Calculated properties

InAlSe₂ in Cc, S replacing Se (SSe) (site 2 of 2), 1 out of 16 | DFT-PBEsol | substitution energy: -0.33 eV
Ni₆GeTe₂ in I4mm, Se replacing Te (SeTe) (8-fold site), 1 out of 8 | DFT-r2SCAN | substitution energy: -0.15 eV
In₃NAsSb in Imm2, Al replacing In (AlIn) (site 1 of 3), 1 out of 15 | DFT-HSE06 | substitution energy: -1.05 eV
orthorhombic CaVO₃ in Pnma, Au replacing vanadium (Au_{V}), 1 out of 8 | r²SCAN+SOC (remark: doubtful: it includes the strain energy of another functional's geometry) | substitution energy: 7.80 eV
NpSi3 in P4/mmm, Hf substituting for Np, 1 in 8 | optB88-vdW (remark: doubtful: it includes the strain energy of another functional's geometry) | substitution energy: 0.64 eV
CaY₂Pd in P4/mmm, Sc replacing Y (ScY), 1 out of 16 | DFT-HSE06 | substitution energy: 0.20 eV
Ag₃AsS₄ (silver thioarsenate) in Pmn2₁, vanadium replacing Ag (site 2 of 2), 1 out of 12 | MACE-MPA-0 (machine-learned potential) | substitution energy: -1.76 eV
Cr6GaGe in Pm-3, Zn substituting for Ga, 1 in 4 | r²SCAN+SOC (remark: doubtful: it includes the strain energy of another functional's geometry) | substitution energy: 0.80 eV
Rb₄HfTe₄ in I4̄2m, S replacing Te (STe), 1 out of 16 | TM (remark: doubtful: it includes the strain energy of another functional's geometry) | substitution energy: -0.78 eV
Na₃InCl₆ in R3, Mg replacing Na (MgNa) (site 3 of 3), 1 out of 9 | DFT-r2SCAN | substitution energy: 0.67 eV
Ca₂PdNi₃As₄ in P4̄m2, Au replacing Pd (AuPd), 1 out of 4 | AM05 (remark: doubtful: it includes the strain energy of another functional's geometry) | substitution energy: 0.76 eV
CrGaSe₃ in Cc, Ni replacing Cr (NiCr), 1 out of 6 | r²SCAN+rVV10 | substitution energy: 1.82 eV
SrPdZnGe₂ in I4̄m2, In replacing Pd (InPd), 1 out of 5 | r²SCAN+rVV10 (remark: doubtful) | substitution energy: 1.00 eV
WMo₃Se₅Te₃ in Pm, Bi replacing Te (BiTe) (site 2 of 3), 1 out of 6 | optB88-vdW (remark: doubtful: it includes the strain energy of another functional's geometry) | substitution energy: 1.37 eV
Sc₂Pd₅Al in Pbam, W replacing Sc (WSc), 1 out of 8 | DFT-HSE06 | substitution energy: 5.08 eV
hcp aluminum in P6₃/mmc, Li substitutional (LiAl), 1 out of 36 | DFT-r2SCAN | substitution energy: -0.32 eV
RbMo₃S₃ in P6₃/m, Cs replacing Rb (CsRb), 1 out of 4 | AM05 (remark: doubtful: it includes the strain energy of another functional's geometry) | substitution energy: -0.11 eV
In₅GaN₆ in R3, P replacing N (PN) (site 4 of 4), 1 out of 12 | rSCAN (remark: doubtful: it includes the strain energy of another functional's geometry) | substitution energy: 0.72 eV
Nb₂Mo₂S₅Se₃ in P1, Te replacing Se (TeSe) (site 1 of 3), 1 out of 6 | rMS-RPBEl (remark: doubtful: it includes the strain energy of another functional's geometry) | substitution energy: 0.44 eV
Mg₃Cd₃SSe₅ in Cm, Li replacing Mg (LiMg) (site 2 of 3), 1 out of 9 | DFT-HSE06 (remark: doubtful: it includes the strain energy of another functional's geometry) | substitution energy: 2.18 eV
In₃Ga₅N₈ in Cm, Zn replacing In (ZnIn) (site 2 of 3), 1 out of 6 | DFT-HSE06 | substitution energy: 1.62 eV
MgBeSn₂As₄ in I4̄, Ag replacing Mg (AgMg), 1 out of 4 | r²SCAN+rVV10 (remark: doubtful: it includes the strain energy of another functional's geometry) | substitution energy: 2.00 eV
C15 TiCo₂, Mg replacing Co (MgCo), 1 out of 16 | DFT-PBEsol | substitution energy: 1.77 eV
SrMg₆Sn₂ in P4/mmm, Bi replacing Sn (BiSn), 1 out of 8 | r²SCAN+SOC (remark: doubtful: it includes the strain energy of another functional's geometry) | substitution energy: 0.00 eV